PET-MAD-S 1.6 (machine-learned potential) predicts that hexagonal Pd2Cd [P6_3/mmc, hexagonal] has a C44 of 9.24 GPa and a ν (Hill average) of 0.409.
PET-OMat-S (machine-learned potential) predicts that NiLi6 [R-3m] has a C44 of 5.01 GPa, a ν (Hill average) of 0.379, a longitudinal sound speed in the polycrystalline material of 4.434 km s⁻¹, a polycrystalline transverse sound velocity of 1.956 km s⁻¹ and a ΘD (elastic) of 262.1 K.
PET-OMat-S (machine-learned potential) predicts that tetragonal TiNi4Pt5 [P4/mmm, tetragonal] has a C44 of 108.4 GPa, a ν (Hill average) of 0.328, a longitudinal sound speed in the polycrystalline material of 4.516 km s⁻¹, a polycrystalline transverse sound velocity of 2.286 km s⁻¹ and a ΘD (elastic) of 318.6 K.
DFT (PBEsol) gives trigonal PbMn2Cl6 [P-31m, trigonal] a C44 of 18.10 GPa, a highest spin magnetic moment among all atomic sites of 4.400 Bohr magnetons, a MAE (positive for easy axis) of -0.041 meV/atom, a uniaxial magnetocrystalline anisotropy constant Ku (positive for easy axis) of -0.265 MJ/m³, an orbital magnetic moment of the most magnetic element of 0.005 Bohr magnetons and a ν (Hill average) of 0.343.
HSE06 hybrid DFT predicts that CaCrF6 [R-3] (remark: doubtful: it relaxed to a cell whose proportions differ from the given one's by over 8%) has a C44 of 20.49 GPa, a highest spin magnetic moment among all atomic sites of 1.730 Bohr magnetons, a ν (Hill average) of -0.113, a longitudinal sound speed in the polycrystalline material of 3.225 km s⁻¹, a polycrystalline transverse sound velocity of 2.393 km s⁻¹ and a ΘD (elastic) of 301.6 K.
PET-OMat-S (machine-learned potential) predicts that MgCoFe2B [P4/mmm] (remark: doubtful: the cell is unstable against strain in DFT) has a C44 of 56.47 GPa, a ν (Hill average) of 0.271, a longitudinal sound speed in the polycrystalline material of 6.282 km s⁻¹, a polycrystalline transverse sound velocity of 3.522 km s⁻¹ and a ΘD (elastic) of 514.0 K.
rigid-ion Morse (force field) gives tetragonal Ca4Ti3O10 [I4/mmm, tetragonal] a C44 of 88.60 GPa, a ν (Hill average) of 0.270, a longitudinal sound speed in the polycrystalline material of 8.497 km s⁻¹, a polycrystalline transverse sound velocity of 4.766 km s⁻¹ and a ΘD (elastic) of 693.0 K.
MACE-MPA-0 (machine-learned potential) gives Fe3Co3Cu4 [P3m1] a C44 of 37.38 GPa, a ν (Hill average) of 0.343, a longitudinal sound speed in the polycrystalline material of 4.737 km s⁻¹, a polycrystalline transverse sound velocity of 2.317 km s⁻¹ and a ΘD (elastic) of 341.3 K.
PET-OMAD-S (machine-learned potential) gives tetragonal ZnPbTe2 [P4/mmm, tetragonal] a C44 of 12.62 GPa, a ν (Hill average) of 0.306, a longitudinal sound speed in the polycrystalline material of 3.118 km s⁻¹, a polycrystalline transverse sound velocity of 1.650 km s⁻¹ and a ΘD (elastic) of 179.5 K.
SevenNet-0 (machine-learned potential) gives Rb2NaFeH6 [P-3m1] a C44 of 6.44 GPa, a ν (Hill average) of 0.276, a longitudinal sound speed in the polycrystalline material of 3.028 km s⁻¹, a polycrystalline transverse sound velocity of 1.685 km s⁻¹ and a ΘD (elastic) of 221.2 K.
PET-OMat-S (machine-learned potential) predicts that trigonal Mg3Cu2Hg2P4 [P-3m1, trigonal] has a C44 of 9.75 GPa, a ν (Hill average) of 0.406, a longitudinal sound speed in the polycrystalline material of 3.878 km s⁻¹, a polycrystalline transverse sound velocity of 1.545 km s⁻¹ and a ΘD (elastic) of 198.7 K.
DFT-LDA gives RbKCdTe [F-43m] a C44 of 14.87 GPa, a ν (Hill average) of 0.273, a longitudinal sound speed in the polycrystalline material of 2.724 km s⁻¹, a polycrystalline transverse sound velocity of 1.523 km s⁻¹ and a ΘD (elastic) of 155.6 K.
PET-OMat-S (machine-learned potential) gives TiMo8 [I4/mmm] a C44 of 80.67 GPa, a ν (Hill average) of 0.316, a longitudinal sound speed in the polycrystalline material of 6.170 km s⁻¹, a polycrystalline transverse sound velocity of 3.199 km s⁻¹ and a ΘD (elastic) of 425.1 K.
SG4 predicts that cubic VMo3 [Fm-3m, cubic] has a C44 of 92.65 GPa, a ν (Hill average) of 0.312, a longitudinal sound speed in the polycrystalline material of 6.591 km s⁻¹, a polycrystalline transverse sound velocity of 3.448 km s⁻¹ and a ΘD (elastic) of 468.2 K.
MACE-MPA-0 (machine-learned potential) predicts that Rh2Ga2Ge [P-3m1] has a C44 of 49.62 GPa, a ν (Hill average) of 0.349, a longitudinal sound speed in the polycrystalline material of 4.875 km s⁻¹, a polycrystalline transverse sound velocity of 2.348 km s⁻¹ and a ΘD (elastic) of 311.4 K.
MACE-MPA-0 (machine-learned potential) predicts that tetragonal ZrWCoSi2 [I-4m2, tetragonal] has a C44 of 47.78 GPa and a ν (Hill average) of 0.403.